the gas-phase dissociation TiOBr2⁻ → TiBr2 + O⁻ by ωB97M-V//ωB97X-D3(BJ) (remark: not checked against measurements; unsure, as CCSD(T) disagrees) → D(0 K) 7.54 eV